First-principles data

r²SCAN+rVV10 predicts that ScSCl [Pmmn] has a density-of-states mass of the electrons of 4.23 mₑ, an electron mass in the lightest direction of 1.22 mₑ, an electron mass in the heaviest direction of 2.40 mₑ, an electrons' distance to the next band at their edge of 0.04 eV, a density-of-states mass of the holes of 1.74 mₑ and a hole mass in the lightest direction of 0.39 mₑ. r2SCAN meta-GGA gives Bi2CaMn2 [P21/m] a density-of-states mass of the electrons of 1.44 mₑ, an electron mass in the lightest direction of 0.46 mₑ, an electron mass in the heaviest direction of 3.26 mₑ, an electrons' distance to the next band at their edge of 0.12 eV, a density-of-states mass of the holes of 1.60 mₑ and a hole mass in the lightest direction of 0.23 mₑ. r2SCAN meta-GGA gives HLiO [P4/nmm] a density-of-states mass of the electrons of 0.68 mₑ, an electron mass in the lightest direction of 0.68 mₑ, an electron mass in the heaviest direction of 0.72 mₑ, an electrons' distance to the next band at their edge of 2.38 eV, a density-of-states mass of the holes of 5.39 mₑ and a hole mass in the lightest direction of 3.15 mₑ. r²SCAN+rVV10 gives Bi2IBr [C2/m] a density-of-states mass of the electrons of 0.31 mₑ, an electron mass in the lightest direction of 0.12 mₑ, an electron mass in the heaviest direction of 1.58 mₑ, an electrons' distance to the next band at their edge of 0.77 eV, a density-of-states mass of the holes of 1.14 mₑ and a hole mass in the lightest direction of 0.36 mₑ. r2SCAN meta-GGA gives FeGeSe2 [Pc] a density-of-states mass of the electrons of 6.03 mₑ, an electron mass in the lightest direction of 1.09 mₑ, an electrons' distance to the next band at their edge of 0.37 eV, a density-of-states mass of the holes of 0.84 mₑ, a hole mass in the lightest direction of 0.13 mₑ and a hole mass in the heaviest direction of 22.45 mₑ. r2SCAN meta-GGA gives Li4Ba3Si2N6 [C2/m] a density-of-states mass of the electrons of 2.09 mₑ, an electron mass in the lightest direction of 0.36 mₑ, an electron mass in the heaviest direction of 11.23 mₑ, an electrons' distance to the next band at their edge of 1.33 eV, a density-of-states mass of the holes of 2.73 mₑ and a hole mass in the lightest direction of 0.93 mₑ. When CdP2Si (I-42d) is measured, the hole mass is 0.7 m_e (chalcopyrite). r²SCAN+rVV10 gives chalcopyrite CdP2Si a density-of-states mass of the electrons of 0.37 mₑ, an electron mass in the lightest direction of 0.29 mₑ, an electron mass in the heaviest direction of 0.63 mₑ, an electrons' distance to the next band at their edge of 0.68 eV, a density-of-states mass of the holes of 0.43 mₑ and a hole mass in the lightest direction of 0.32 mₑ. r²SCAN+rVV10 gives Br3CaInSe [P3m1] a density-of-states mass of the electrons of 0.37 mₑ, an electron mass in the lightest direction of 0.21 mₑ, an electron mass in the heaviest direction of 1.65 mₑ, an electrons' distance to the next band at their edge of 2.98 eV, a density-of-states mass of the holes of 6.31 mₑ and a hole mass in the lightest direction of 2.46 mₑ.